Calculated properties

According to r²SCAN, Pb(Cu) (site 2 of 2) in monoclinic dicopper tin trisulfide (1 of 12 replaced) has a lattice constant a of 6.686 angstrom, a b of 11.62 angstrom, a c of 6.861 angstrom, an average bond length at the dopant site (4 nearest neighbors) of 2.798 angstrom and a change in average atomic volume of 4.130 %.
According to HSE, the (001) face of Ti6Ru5Ir (space group Immm, orthorhombic) (19.4 Å thick) (remark: doubtful: it includes the strain energy of another functional's geometry) has a surface energy of 2.84 J m⁻².
At the HSE level, Ba2SrCaP2O (space group Immm) shows an average distance d_avg from Ca to the 2 nearest atoms of 2.343 angstrom.
According to r²SCAN, Ba2Ag2S2Se (space group C2/m, monoclinic) has a conduction-band effective mass of 0.31 m_e.